Computed values

- clean Ru(0001) vs. amorphous HfO2 with 6.7 OH/nm², initial uptake of tris(acetylacetonato)ruthenium with no inhibitor, p_precursor = 10 Pa: transition-state theory on rev-vdW-DF2//r²SCAN+rVV10 (no better than guessing on published processes) (remark: this method missed its lab check on sticking probabilities; first steps on ideal surfaces, not a film's selectivity; one patch of a glass that a learned potential made; this approach missed its lab check on selectivity; uptake on Ru(0001) may be too high) log10 of the ratio of the uptake rate on Ru(0001) to that on HfO2 at 150 °C 10.6, log10 of the ratio of the uptake rate on Ru(0001) to that on HfO2 at 250 °C 10.1, log10 of the ratio of the uptake rate on Ru(0001) to that on HfO2 at 350 °C 9.8